Computed values

- HCN adsorbed on the N/Ti-terminated TiN(100) surface: optB88-vdW//rev-vdW-DF2 (remark: the same calculation in rev-vdW-DF2 missed its lab check) adsorption energy (negative values indicate binding) -0.73 eV, ΔE_f (vs. CH4(g), NH3(g), H2(g)) 2.37 eV
- anatase TiO2 supercell of 8 formula units with 2 Ti replaced by Ga and 2 Li added interstitially, most stable configuration found, cell and ions fully relaxed, P-1 symmetry, ideal anatase axes (a ≤ b): PBEsol (remark: not checked against measurements) lattice parameter along the a axis 3.792 angstrom, cell parameter along the b axis 3.871 angstrom, c-axis lattice constant 9.435 angstrom, volume per formula unit 34.63 Å^3, max(abs(α − 90°), abs(β − 90°), abs(γ − 90°)) 0.2 deg